Simulation summary

[DFT-r2SCAN] amorphous In-Zn-O with In:Zn = 1:5, Zn atom (bonded to 4 O; 3.72 Å from the defect) at interstitial H (charge -1; as a hydroxyl; nearest metals Zn at 2.3 Å, Zn at 2.3 Å, Zn at 2.5 Å, Zn at 2.5 Å and In at 2.6 Å) (remark: such values missed their lab check; a learned potential made the glass; it may ionize in a larger cell; metals trap two of the electrons, and in HSE06 such forms are almost never as stable as charge +1): ⁶⁷Zn C_Q = 22.0 MHz, EFG asymmetry parameter η = 0.67
[DFT-r2SCAN] amorphous In-Zn-O with In:Zn = 1:3, Zn atom (bonded to 5 O; to 4 O without the defect; 3.97 Å from the defect) at an O vacancy (charge 0; the missing O was bonded to 1 In and 3 Zn; nearest metals In at 1.7 Å, Zn at 1.8 Å, Zn at 2.1 Å, Zn at 2.5 Å and In at 3.3 Å) (remark: such values missed their lab check; a learned potential made the glass; it may ionize in a larger cell; the sign means little, as η is near 1): ⁶⁷Zn C_Q = 18.5 MHz, EFG asymmetry parameter η = 0.99
[HSE06 on r2SCAN geometries] amorphous In-Ga-Zn oxide (In:Ga:Zn = 3:1:1), Zn atom (bonded to 4 O; 3.27 Å from the defect) at interstitial H (charge -1; as a hydroxyl; nearest metals Ga at 2.4 Å, Ga at 2.4 Å, In at 3.0 Å, In at 3.0 Å and Zn at 3.3 Å) (remark: such values missed their lab check; a learned potential made the glass; metals trap two of the electrons, and in HSE06 such forms are almost never as stable as charge +1; includes a lasting rearrangement of the glass): ⁶⁷Zn C_Q = -8.3 MHz
[DFT-r2SCAN] amorphous Ga-Zn oxide (Ga:Zn = 1:5), Zn atom (bonded to 4 O; 3.06 Å from the defect) at interstitial H (charge +1; as a hydroxyl; nearest metals Zn at 2.6 Å, Zn at 2.6 Å, Zn at 2.7 Å, Zn at 3.1 Å and Ga at 3.4 Å) (remark: such values missed their lab check; a learned potential made the glass; includes a lasting rearrangement of the glass): ⁶⁷Zn C_Q = 23.6 MHz, EFG asymmetry parameter η = 0.46
[r2SCAN with semicore states] amorphous In-Ga-Zn-O (In:Ga:Zn = 2:3:1), Zn atom (bonded to 5 O at 2.03 to 2.12 Å), quenched sample no. 3, free of defects (remark: such values missed their lab check; a learned potential made the glass): ⁶⁷Zn C_Q = 19.5 MHz
[LAK on r2SCAN geometries] amorphous In-Zn-O with In:Zn = 5:1, Zn atom (bonded to 3 O; to 4 O without the defect; 1.59 Å from the defect) (the lower in coupling of 2 such) at an O vacancy (charge 0; the missing O was bonded to 1 In and 2 Zn; nearest metals Zn at 1.6 Å, Zn at 1.6 Å, In at 1.8 Å, In at 3.1 Å and In at 3.6 Å) (remark: such values missed their lab check; a learned potential made the glass): ⁶⁷Zn C_Q = -15.7 MHz
[DFT-r2SCAN] amorphous In-Ga-Zn-O (In:Ga:Zn = 3:1:2), Zn atom (bonded to 6 O; 3.58 Å from the defect) at an O vacancy (charge 0; the missing O was bonded to 1 In and 2 Zn; nearest metals Zn at 1.7 Å, Zn at 1.8 Å, In at 1.8 Å, In at 3.2 Å and Ga at 3.5 Å) (remark: such values missed their lab check; a learned potential made the glass): ⁶⁷Zn C_Q = 12.0 MHz, EFG asymmetry parameter η = 0.27
[HSE06 on r2SCAN geometries] amorphous In-Ga-Zn oxide (In:Ga:Zn = 1:3:6), Zn atom (bonded to 4 O and 1 H; to 5 O without the defect; 1.87 Å from the defect) at an O vacancy holding one H (charge -1; as H on metal; the missing O was bonded to 2 Ga and 2 Zn; nearest metals Zn at 1.8 Å, Zn at 2.2 Å, Ga at 2.7 Å, Ga at 3.1 Å and Ga at 3.4 Å) (remark: such values missed their lab check; a learned potential made the glass; it may ionize in a larger cell; metals trap two of the electrons, and in HSE06 such forms are almost never as stable as charge +1; the sign means little, as η is near 1): ⁶⁷Zn C_Q = -14.8 MHz
[r2SCAN with semicore states] amorphous In-Zn-O with In:Zn = 1:2, Zn atom (bonded to 4 O at 1.90 to 2.15 Å), quenched sample no. 5, free of defects (remark: such values missed their lab check; a learned potential made the glass): ⁶⁷Zn C_Q = 31.0 MHz
[DFT-r2SCAN] low-density amorphous InGaZnO4 (4.75 g/cm³), Zn atom (bonded to 4 O; 2.49 Å from the defect) at an O vacancy (charge 0; the missing O was bonded to 2 In and 1 Ga; nearest metals In at 1.5 Å, Ga at 1.7 Å, Zn at 2.5 Å, In at 2.7 Å and Ga at 3.0 Å) (remark: such values missed their lab check; a learned potential made the glass; includes a lasting rearrangement of the glass; the sign means little, as η is near 1): ⁶⁷Zn C_Q = -16.0 MHz, EFG asymmetry parameter η = 0.97
[DFT-r2SCAN] amorphous In-Ga-Zn-O (In:Ga:Zn = 1:3:2), Zn atom (bonded to 4 O; 2.44 Å from the defect) at interstitial H (charge +1; as a hydroxyl; nearest metals Zn at 2.2 Å, Zn at 2.4 Å, In at 2.6 Å, Zn at 2.6 Å and Ga at 2.9 Å) (remark: such values missed their lab check; a learned potential made the glass): ⁶⁷Zn C_Q = 13.5 MHz, EFG asymmetry parameter η = 0.60
[LAK on r2SCAN geometries] amorphous In-Zn-O with In:Zn = 1:1, Zn atom (bonded to 4 O at 1.85 to 1.99 Å), quenched sample no. 5, free of defects (remark: such values missed their lab check; a learned potential made the glass): ⁶⁷Zn C_Q = -23.0 MHz
[DFT-r2SCAN] amorphous In-Zn oxide (In:Zn = 2:1), Zn atom (bonded to 4 O; 3.82 Å from the defect) at interstitial H (charge -1; as a hydroxyl; nearest metals Zn at 2.5 Å, Zn at 2.6 Å, In at 2.7 Å, In at 2.8 Å and In at 2.9 Å) (remark: such values missed their lab check; a learned potential made the glass; metals trap two of the electrons, and in HSE06 such forms are almost never as stable as charge +1; includes a lasting rearrangement of the glass): ⁶⁷Zn C_Q = -23.5 MHz, EFG asymmetry parameter η = 0.81
[r2SCAN with semicore states] amorphous Ga-Zn-O with Ga:Zn = 1:2, Zn atom (bonded to 4 O at 1.93 to 2.08 Å), quenched sample no. 5, free of defects (remark: such values missed their lab check; a learned potential made the glass): ⁶⁷Zn C_Q = 26.2 MHz
[DFT-r2SCAN] amorphous In-Ga-Zn oxide (In:Ga:Zn = 1:2:1), Zn atom (with a share of the trapped electrons; neighbours O at 1.93, 2.00 and 2.05 Å; nearest metal Zn at 2.53 Å; 3.89 Å from the defect) at interstitial H (charge -1; as a hydroxyl; nearest metals Ga at 2.5 Å, In at 2.7 Å, In at 3.0 Å, Ga at 3.1 Å and Zn at 3.1 Å) (remark: such values missed their lab check; a learned potential made the glass; it may ionize in a larger cell; metals trap two of the electrons, and in HSE06 such forms are almost never as stable as charge +1): ⁶⁷Zn C_Q = -13.5 MHz, EFG asymmetry parameter η = 0.86
[DFT-r2SCAN] amorphous In-Ga-Zn-O (In:Ga:Zn = 1:1:2), Zn atom (bonded to 4 O; 3.06 Å from the defect) at interstitial H (charge -1; as H on metal; nearest metals Zn at 1.7 Å, In at 2.0 Å, In at 2.8 Å, Zn at 3.1 Å and Ga at 3.4 Å) (remark: such values missed their lab check; a learned potential made the glass; usually not the lowest form at this charge): ⁶⁷Zn C_Q = 31.1 MHz, EFG asymmetry parameter η = 0.82